HSE06 hybrid DFT gives B4PAs2Sb in Pmm2, orthorhombic ((100) plane strained biaxially by -0.5%) a computed smallest direct gap of 1.270 eV.